interstitial O in a stack of orthorhombic Hf0.5Zr0.5O2 between TiN(111) electrodes with 5.6 more O per nm², 1.2 Å from the electrode's outer plane at interface 1, 6.3×10¹³ per cm² / HSE06 (remark: one site in one model; the defect moves or rebonds away from this site; run without spin; not checked against measurements) / E_form (EF = electrode Fermi level, μ referenced to molecular O2) -4.39 eV
amorphous HfO2 with 6.7×10¹⁴ OH/cm², reaction O-H* + SiMe(NMe2)3 → O-SiMe(NMe2)2* + HNMe2 (SiMe(NMe2)3 = tris(dimethylamino)(methyl)silane), 1.19 nm² cell, gas at 10 Pa / transition-state theory on rev-vdW-DF2//r2SCAN+rVV10 (remark: not checked against measurements; one patch of a glass that a learned potential made) / Ea for desorption of the gaseous product (Arrhenius, 250 °C) 0.39 eV / log10(k_des/s⁻¹) of the gaseous product at 250 °C 12.2
CNH on Si-terminated tetragonal MoSi2(112) / RPBE//rev-vdW-DF2 (remark: the same calculation in rev-vdW-DF2 missed its lab check) / formation energy taking CH4(g), NH3(g) and H2(g) as reference states 2.66 eV
AlCl3 adsorbed on bare InP(110), coverage 0.68 per nm², intact / RPA+rSE@PBEsol//r2SCAN+rVV10 (remark: not checked against measurements; counts from the monomer, though the vapour can be largely dimers) / E_ads (negative for stable adsorption) -2.29 eV
bare TiN(100), Mo(C6H6)2 adsorbed on a full inhibitor layer of aniline (bound by aniline → C6H6N* + ½ H2; 4.5 per nm²), 1.78 nm² cell / transition-state theory on rev-vdW-DF2//r2SCAN+rVV10 (remark: not checked against measurements; a structure isn't fully relaxed; with estimated vibrations) / Arrhenius activation energy of molecular desorption at 250 °C 0.43 eV / common logarithm of k_des in s⁻¹ for the molecularly adsorbed species leaving intact at 150 °C 11.3 / common logarithm of k_des in s⁻¹ for the molecularly adsorbed species leaving intact at 250 °C 12.3 / common logarithm of k_des in s⁻¹ for the molecularly adsorbed species leaving intact at 350 °C 12.9
activated complex through which H2 oxidatively adds to Ru(CH2CHCH2)2 in the gas phase to yield RuH2(CH2CHCH2)2, singlet path, step 2 of 2 / ωB97X-D3(BJ) / internuclear distance R(H-H) of the bond that undergoes scission 1.24 angstrom / Mayer bond order of the hydrogen–hydrogen bond that breaks during the reaction 0.27 / Ru–H bond length (shorter bond formed by the reaction) 1.57 angstrom / MBO of the shorter Ru–H bond formed by the reaction 0.70 / Ru···H separation for the longer bond made in the reaction 1.62 angstrom / Mayer bond order of the longer Ru-H bond formed in the reaction 0.64
aluminum, Pt_Al center / r2SCAN (remark: the same calculation in PBEsol missed its lab check) / trace of the relaxation volume tensor -5.0 Å3 / biaxial strain coefficient of the formation energy, (111) plane, tensile strain positive 34 meV/% / strain derivative of the defect formation energy under uniaxial tension along [100] 10 meV/%
elementary step MoOCl4* → MoCl4* + O* on NH-covered Mo(110) with 5.3 preadsorbed NH per nm², 1.12 nm² cell / rev-vdW-DF2 (remark: this method missed its lab check on clean surfaces' barriers; the layer rearranges into a higher form than its reference, and a lower one may exist; a pose with a barely broken bond is lower; an adsorbed state may be short-lived; it may split as it lands) / activation barrier relative to the adsorbed reactant 0.13 eV
cubic rocksalt (B1) AlN with zinc and titanium substituting 16.7% and 16.7% of the cations, respectively, stress-free, one quasi-random Al32Zn8Ti8N48 cell / r2SCAN+rVV10 / effective coordination number (ECN) of N 5.8 / mean bond length at N sites 2.053 angstrom
solid C4H9F3Ge (SMILES [CH3][Ge]([CH3])([CH3])[C](F)(F)F), molecular crystal, space group P21/m, 2 formula units per primitive cell, hypothetical packing copied from the Si analogue / rev-vdW-DF2 (remark: this method missed its lab check on differences between like compounds; melting and decomposition are ignored; this functional's sublimation energies depend on the pseudopotentials) / log10 VP (Pa, -100 °C) -1.1 / log10 VP (Pa, -50 °C) 2.3 / log10 VP (Pa, 0 °C) 4.4 / log10 VP (Pa, 25 °C) 5.2 / solid–vapour equilibrium temperature at 1 Torr 220 K
bcc W Σ7(321)[-111] symmetric tilt GB with B solute, interstitial, 1.06 solute atoms per nm² / LAK + Landauer transport (remark: the same calculation in r2SCAN missed its lab check on pure metals' clean boundaries; may not be converged) / impurity-induced excess boundary resistance (resistance × area) -0.010 fΩ m² / specific resistance 1.36 fΩ m² / average reflection probability R 49.8 % / G/A (Landauer) 0.3646 ×10¹⁵ S/m²
technetium–mercury neutral-atom pair in isolation, lowest electronic state found, relative to the separate atoms / scalar-relativistic LDA (remark: not checked against measurements) / interaction energy at a separation of 1.5 Å 31.85 eV / interaction energy at a separation of 1.6 Å 21.23 eV / interaction energy at a separation of 1.8 Å 8.645 eV / interaction energy at a separation of 2 Å 2.940 eV / interaction energy at a separation of 2.2 Å 0.602 eV / interaction energy at a separation of 2.4 Å -0.426 eV